DFT results

Task: estimate the DFT (PBEsol) result for Ta$_{2}$ZrPbSe$_{8}$ (Cm, No. 8).
Answer: density 6.407 g/cm3, mean nearest-neighbor separation 2.500 Å, lattice constant a 19.07 Å, cell parameter along the b axis 4.947 Å, cell length c 7.281 Å and lattice parameter β (conventional cell) 102.8 degrees

Q: What does DFT (PBE) give for GaInSe$_{3}$ (R$\bar{3}$c, No. 167)?
A: The density is 5.694 g/cm3, the mean nearest-neighbor separation is 2.604 Å, the lattice constant a is 6.901 Å, the cell length c is 17.88 Å and the average of the 6 shortest interatomic distances from the Ga site is 2.630 Å.

In experiments on GaS (hexagonal (lamellar), P63/mmc), the density is 3.86 g/cm³.
Task: estimate the PBE+D3(BJ) result for GaS (P6$_{3}$/mmc, No. 194) (initial structure: NiAs type).
Answer: density 4.736 g/cm3, mean nearest-neighbor separation 2.619 Å, lattice constant a 3.574 Å, cell length c 6.454 Å and d$_{min}$(Ga–any atom) 2.619 Å

Task: estimate the DFT (r2SCAN) result for InAl$_{3}$N$_{4}$ (Amm2, No. 38) (Ima2 site ordering).
Answer: density 4.495 g/cm3, mean nearest-neighbor separation 1.917 Å, lattice constant a 3.193 Å, cell parameter along the b axis 6.420 Å and cell length c 9.076 Å

Task: estimate the DFT (PBE) result for Li$_{3}$Na$_{3}$P$_{2}$ (P3m1, No. 156).
Answer: density 1.620 g/cm3, mean nearest-neighbor separation 2.682 Å, lattice constant a 4.673 Å, cell length c 8.222 Å and average of the 11 shortest interatomic distances from the P site 2.890 Å

In experiments on Sc2O3 (cubic, Ia-3), the density is 3.864 g/cm³ (298 K).
Task: estimate the DFT (PBEsol) result for Sc$_{2}$O$_{3}$ (C2/m, No. 12).
Answer: density 3.842 g/cm3, mean nearest-neighbor separation 2.028 Å, lattice constant a 11.81 Å, cell parameter along the b axis 3.142 Å, cell length c 6.728 Å and lattice parameter β (conventional cell) 107.4 degrees

In the lab, unstrained CdTe (F-43m) shows a density of 5.86 g/cm³ (300 K).
Task: estimate the DFT (r2SCAN) result for rock-salt CdTe (Fm-3m) (-2.25% uniaxial strain along [110]).
Answer: density 7.130 g/cm3, mean nearest-neighbor separation 3.025 Å, shortest Cd–X distance (X in the first shell) 3.025 Å, longest Cd bond length in the first coordination shell 3.056 Å and mean strain normal to the load axis 0.766 %

Task: estimate the DFT (PBE) result for GeSiO$_{4}$ (Ima2, No. 46) (pressurized to 6 GPa).
Answer: density 2.979 g/cm3, mean nearest-neighbor separation 1.651 Å, shortest Ge–X distance (X in the first shell) 1.715 Å, longest Ge bond length in the first coordination shell 1.738 Å and relative volume variation -26.95 %

Experimentally, unstrained Al2Au (C1, Fm-3m) has a density of 7.5 g/cm³.
Q: What does DFT (PBE) give for purple plague (Al$_{2}$Au) (Fm$\bar{3}$m, No. 225) (uniaxial strain ∥ [001]: +0.8%)?
A: The density is 7.488 g/cm3, the mean nearest-neighbor separation is 2.624 Å, the shortest Al–X distance (X in the first shell) is 2.624 Å, the longest Al bond length in the first coordination shell is 2.624 Å and the mean strain normal to the load axis is -0.323 %.

Q: What does PBE+D3(BJ) give for InBi$_{2}$SbSe$_{6}$ (R3m, No. 160)?
A: The density is 6.980 g/cm3, the mean nearest-neighbor separation is 2.833 Å, the lattice constant a is 4.071 Å, the cell length c is 56.11 Å and the d$_{avg}$ (Se site to first-shell neighbours) is 2.906 Å.

Q: What does r2SCAN+rVV10 give for AlBAs$_{2}$ (P$\bar{3}$m1, No. 164)?
A: The density is 4.914 g/cm3, the mean nearest-neighbor separation is 2.306 Å, the lattice constant a is 3.295 Å, the cell length c is 13.48 Å and the d$_{avg}$ (As site to first-shell neighbours) is 2.653 Å.

Q: What does DFT (PBEsol) give for TiZrBa$_{2}$O$_{6}$ (Fm$\bar{3}$m, No. 225) (uniaxial strain ∥ [001]: +1%)?
A: The density is 6.213 g/cm3, the mean nearest-neighbor separation is 2.174 Å, the shortest Ti–X distance (X in the first shell) is 1.977 Å, the longest Ti bond length in the first coordination shell is 2.007 Å and the mean strain normal to the load axis is -0.229 %.

Task: estimate the DFT (PBEsol) result for TaSiCSn (P3m1, No. 156).
Answer: density 8.559 g/cm3, mean nearest-neighbor separation 2.182 Å, lattice constant a 3.151 Å, cell length c 23.00 Å and d$_{avg}$ (Ta site to first-shell neighbours) 2.749 Å

Q: What does DFT (PBE) give for WCrCN (R3m, No. 160)?
A: The density is 11.03 g/cm3, the mean nearest-neighbor separation is 2.036 Å, the lattice constant a is 3.044 Å, the cell length c is 14.74 Å and the average of the 6 shortest interatomic distances from the W site is 2.164 Å.

Q: What does DFT (PBEsol) give for AlRuLa$_{2}$O$_{6}$ (P4/mmm, No. 123)?
A: The density is 7.278 g/cm3, the mean nearest-neighbor separation is 2.059 Å, the lattice constant a is 3.856 Å, the cell length c is 7.700 Å and the average of the 6 shortest interatomic distances from the Ru site is 1.954 Å.

Experiment gives PbSnO3 (phase not stated) a density of 8.1 g/cm³.
Task: estimate the DFT (PBE) result for cubic perovskite PbSnO3 (Pm-3m).
Answer: density 8.857 g/cm3, mean nearest-neighbor separation 2.232 Å, lattice constant a 4.123 Å and average of the 6 shortest interatomic distances from the Sn site 2.062 Å

Q: What does DFT (PBE) give for CrLiCsO$_{4}$ (F$\bar{4}$3m, No. 216)?
A: The density is 3.051 g/cm3, the mean nearest-neighbor separation is 1.944 Å, the lattice constant a is 8.228 Å and the average of the 4 shortest interatomic distances from the Cr site is 1.652 Å.

Q: What does DFT (PBE) give for OsBC (P$\bar{6}$m2, No. 187)?
A: The density is 12.58 g/cm3, the mean nearest-neighbor separation is 1.945 Å, the lattice constant a is 2.708 Å, the cell length c is 4.430 Å and the average of the 12 shortest interatomic distances from the Os site is 2.709 Å.

Task: estimate the DFT (PBE) result for Al$_{3}$ScIn$_{4}$N$_{8}$ (Cm, No. 8).
Answer: density 5.293 g/cm3, mean nearest-neighbor separation 2.001 Å, lattice constant a 22.47 Å, cell parameter along the b axis 3.382 Å, cell length c 5.949 Å and lattice parameter β (conventional cell) 104.6 degrees

Task: estimate the DFT (r2SCAN) result for Ni$_{3}$PdSi$_{4}$ (Pm, No. 6).
Answer: density 6.478 g/cm3, mean nearest-neighbor separation 2.300 Å, lattice constant a 5.259 Å, cell parameter along the b axis 3.351 Å, cell length c 5.743 Å and lattice parameter β (conventional cell) 90.26 degrees

Task: estimate the rev-vdW-DF2 result for MgCdSe$_{2}$ (P$\bar{6}$m2, No. 187).
Answer: density 4.059 g/cm3, mean nearest-neighbor separation 2.566 Å, lattice constant a 4.390 Å, cell length c 14.45 Å and d$_{avg}$ (Se site to first-shell neighbours) 2.598 Å

Q: What does DFT (PBEsol) give for BiFeSrCaO$_{6}$ (F$\bar{4}$3m, No. 216) (remark: not the ground state)?
A: The density is 6.189 g/cm3, the mean nearest-neighbor separation is 2.090 Å, the lattice constant a is 8.063 Å and the average of the 12 shortest interatomic distances from the Ca site is 2.855 Å.

Task: estimate the DFT (PBEsol) result for V$_{4}$C$_{3}$Si (P6$_{3}$/mmc, No. 194).
Answer: density 5.617 g/cm3, mean nearest-neighbor separation 2.088 Å, lattice constant a 2.905 Å, cell length c 21.67 Å and d$_{avg}$ (V site to first-shell neighbours) 2.040 Å

Experiment gives SiO2 (P3221) a density of 2.65 g/cm³ (α-quartz (low quartz)) and a = 4.91, c = 5.371 Å (α-quartz, natural mineral, XRD Rietveld).
Q: What does DFT (PBEsol) give for alpha-quartz SiO$_{2}$ (P3$_{2}$21, No. 154)?
A: The density is 2.603 g/cm3, the mean nearest-neighbor separation is 1.617 Å, the lattice constant a is 4.942 Å, the cell length c is 5.434 Å and the d$_{min}$(Si–any atom) is 1.617 Å.

Measurements on TiO2 (tetragonal) find a density of 4.24 g/cm³ (X-ray).
Task: estimate the DFT (PBEsol) result for TiO$_{2}$ (Fd$\bar{3}$m, No. 227).
Answer: density 1.822 g/cm3, mean nearest-neighbor separation 1.808 Å, lattice constant a 8.350 Å and d$_{min}$(Ti–any atom) 1.808 Å

Q: What does DFT (PBE) give for MoV$_{2}$TaS$_{6}$ (R3, No. 146) (remark: not the ground state)?
A: The density is 5.571 g/cm3, the mean nearest-neighbor separation is 2.393 Å, the lattice constant a is 5.846 Å, the cell length c is 17.26 Å and the average of the 4 shortest interatomic distances from the S site is 2.427 Å.

Q: What does DFT (PBE) give for TaLaBa$_{2}$O$_{6}$ (Amm2, No. 38)?
A: The density is 6.228 g/cm3, the mean nearest-neighbor separation is 2.164 Å, the lattice constant a is 8.391 Å, the cell parameter along the b axis is 6.526 Å, the cell length c is 6.724 Å and the average of the 6 shortest interatomic distances from the La site is 2.393 Å.

Q: What does DFT (PBE) give for vacancy-ordered double perovskite HfRb$_{2}$Cl$_{6}$ (Fm$\bar{3}$m, No. 225)?
A: The density is 3.306 g/cm3, the mean nearest-neighbor separation is 2.732 Å, the lattice constant a is 10.41 Å and the average of the 12 shortest interatomic distances from the Rb site is 3.685 Å.

Task: estimate the DFT (PBEsol) result for In2BAlSbAs3 (Cm).
Answer: density 5.248 g/cm3, mean nearest-neighbor separation 2.365 Å, lattice constant a 13.83 Å, cell parameter along the b axis 4.034 Å, cell length c 7.062 Å and lattice parameter β (conventional cell) 99.50 degrees

Q: What does DFT (PBE) give for Ga$_{4}$BAs$_{5}$ (R3m, No. 160)?
A: The density is 5.064 g/cm3, the mean nearest-neighbor separation is 2.363 Å, the lattice constant a is 3.944 Å, the cell length c is 48.51 Å and the average of the 4 shortest interatomic distances from the B site is 2.293 Å.

Q: What does DFT (PBEsol) give for Cu3PBi (P-6m2)?
A: The density is 7.366 g/cm3, the mean nearest-neighbor separation is 2.283 Å, the lattice constant a is 4.096 Å, the cell length c is 6.681 Å and the average of the 6 shortest interatomic distances from the Bi site is 2.656 Å.

Task: estimate the DFT (PBEsol) result for MnSn (P213).
Answer: density 8.781 g/cm3, mean nearest-neighbor separation 2.622 Å, lattice constant a 5.083 Å and average of the 13 shortest interatomic distances from the Sn site 2.921 Å